Simulation summary

Within PBE, LiSrCa3GaAs4 (Cm) is found to have a mean distance from Ca to its nearest neighbour of 2.889 Å and a mean distance from Sr to its nearest neighbour of 3.055 Å.